Simulation summary

r²SCAN gives brownmillerite Sr$_2$ScGaO$_5$ a total magnetic moment per atom of 0.00 μB per atom.
r²SCAN gives K2ZrTe3 in P21/c a total magnetic moment per atom of 0.00 μB per atom.
r²SCAN gives Sc5Rh3 in P63/mcm (remark: the magnetic order is undecided) a total magnetic moment per atom of 0.00 μB per atom.
PBE0 predicts that tetragonal Zr$_3$SiO$_8$ in I$\bar{4}$2m, no. 121 has a total magnetic moment per atom of 0.00 μB per atom.
r2SCAN+rVV10 predicts that monoclinic ordered Zr$_{0.5}$Ti$_{0.5}$S$_3$ in Pm, no. 6 has a total magnetic moment per atom of 0.00 μB per atom.
r2SCAN+rVV10 predicts that AlSnBi in I4mm has a total magnetic moment per atom of 0.00 μB per atom.
r²SCAN gives cubic V$_2$MoOs in Fm$\bar{3}$m, no. 225 a total magnetic moment per atom of 0.00 μB per atom.
r²SCAN predicts that Cu2ZnGeTeS3 in Cm has a total magnetic moment per atom of 0.00 μB per atom.
r²SCAN predicts that TmSc2Bi in Cmcm (remark: 4f moments left out; the magnetic order is undecided) has a total magnetic moment per atom of 0.37 μB per atom.
r²SCAN predicts that orthorhombic Ca$_2$IrPdP$_2$ in Pmc2$_1$, no. 26 has a total magnetic moment per atom of 0.00 μB per atom.
r2SCAN+rVV10 gives tetragonal BeP$_2$ in I4$_1$/amd, no. 141 a total magnetic moment per atom of 0.00 μB per atom.
HSE06 gives rhombohedral Li$_7$NbO$_6$ in R3, no. 146 a total magnetic moment per atom of 0.00 μB per atom.